When Sc4PS4 in I4/m is calculated with LDA, the DOS within ~0.4 eV of E_F is 0.310 states/eV per atom.
When a substitutional gold impurity at the silver site (next to 8 Ag, 2 In and 2 Sb) in Ag6InSb in P4/mmm (1/24 substitution) is calculated with r²SCAN, the DOS within ~0.4 eV of E_F is 0.259 states/eV per atom.
When a substitutional platinum impurity at the nickel site in ZrFeNi4 in F-43m (1/16 substitution) is calculated with HSE (remark: doubtful: it includes the strain energy of another functional's geometry), the substitution energy E_sub is -1.0 eV.
We ran HSE on As substituting for Ge in LaPtGeSi in P21/m (1 in 8) and found that its substitution energy E_sub is -0.5 eV.
When La3Pd2Ag in R-3c is calculated with r²SCAN, the DOS within ~0.4 eV of E_F is 0.873 states/eV per atom.
When AgAuHg2S2 in P-1 is calculated with r²SCAN (remark: doubtful: the cell and its end members may not have kept one structure), the excess enthalpy over a mechanical mixture of C2/m AuHgS and C2/m AgHgS is -6.396 meV/atom.
We ran HSE on a neutral B interstitial in WMo2Ru5 in Fmm2 (32-atom cell) and found that its DOS within ~0.4 eV of E_F is 0.550 states/eV per atom.
When RhCo3 in P4/mmm is calculated with MACE-MPA-0 (machine-learned potential), the compression modulus is 212 GPa.
We ran r²SCAN on a (100) slab of CdHgTe2 in Pnma (11.6 Å thick) and found that its EA is 4.3 eV.
When the (100) surface of Sc3SeS2 in Immm (3.7 Å film) is calculated with LDA, the work function Φ is 3.2 eV.
We ran GGA-PBEsol on a neutral platinum vacancy (site 1 of 5) in Mn3Pt12Sn in P4/mmm (supercell of 32 atoms) and found that its average outward breathing displacement of the defect's nearest neighbours is -0.039 Å and its max. displacement of host atoms is 0.063 Å.
We ran MS-PBEl on a neutral Pd-on-S antisite in Pd3Ag2S in P4132 (24-atom cell, from the pure elements) (remark: doubtful: it includes the strain energy of another functional's geometry) and found that its E_form is 2.1 eV.
When SrAgIn2 in R-3m is calculated with GGA-PBEsol, the compression modulus is 41 GPa.
We ran PET-OMAD-S (machine-learned potential) on a (110) slab of BaYPt2 in P4/mmm (5.0 Å thick) and found that its γ_surf is 0.6 J m-2.
We ran r²SCAN on Co substituting for Ni (site 3 of 3) in PtNi3O6 in R3 (1 in 12) and found that its lattice parameter a is 4.995 Å, its lattice constant c is 13.48 Å, its mean dopant–neighbour distance over the 6 closest atoms is 2.043 Å and its atomic volume change ΔΩ/Ω_0 is 0.146 %.
We ran r²SCAN+rVV10 on VNiGa in I4mm and found that its E_f is -0.3 eV/atom.
When a (010) slab of LaAu3Al3 in Pmmn (10.6 Å thick) is calculated with HSE12 (remark: doubtful: it includes the strain energy of another functional's geometry), the γ_surf is 1.4 J m-2.
When a neutral germanium vacancy (site 2 of 7) in Ge7Si in Pm (supercell of 32 atoms) is calculated with r²SCAN (remark: doubtful: the moment doesn't fit the electron count, so bands are partly filled on this k-mesh), the total spin magnetic moment of the cell is 0.518 μB and the max. atomic spin moment m_s is 0.205 μB.
We ran GGA-PBEsol on a neutral O vacancy in Sr2GaTaO6 in Fm-3m (40-atom cell, from the pure elements) and found that its E_form is 5.4 eV.
When Pd16AgAu in C2/m is calculated with PET-MAD-S 1.6 (machine-learned potential), the compression modulus is 160 GPa.
We ran r²SCAN on a (11-20) slab of ScAlN2 in P3m1 (6.6 Å thick) and found that its EA is 1.9 eV.
We ran HSE on a neutral Nb vacancy in NbV2 in Fd-3m (24-atom cell) (remark: doubtful: the average over energy may be far from the value at the Fermi level itself, and can even change the other way) and found that its DOS within ~0.4 eV of E_F is 0.840 states/eV per atom.
We ran MACE-MPA-0 (machine-learned potential) on Ta4TiVO12 in Cm and found that its volume is 12 Å^3/atom.
When a (100) slab of Zr2TiRuN4 in P21/m (10.2 Å thick) is calculated with LDA, the calculated E_gap is 0.0 eV.